DFT results

| Formula | System | Functional | Remark | Segregation energy from the fifth atomic layer to the top atomic layer (negative if favourable) [eV] | Segregation energy from the fifth atomic layer to the second atomic layer (negative if favourable) [eV] | Segregation energy from the fifth atomic layer to the third atomic layer (negative if favourable) [eV] | Segregation energy from the fifth atomic layer to the fourth atomic layer (negative if favourable) [eV] |
|---|---|---|---|---|---|---|---|
| 4H-SiC(11-20):H | neutral N atom on Si's site, in-plane supercell area 1.07 nm² | r²SCAN+rVV10 | this method missed its lab check; includes a rearrangement of the surface; the dopant has lost some of that site's bonds | -2.51 | -0.72 | -0.11 | -0.06 |